Computed values

crystal	system	theory	remark	energy of mixing from BiSbSeTe2 and BiSbSTe2 as such sheets [meV/atom]
Bi3Sb3Se2STe6	sheet	PBE	doubtful: it includes the strain energy of another functional's geometry	-0.130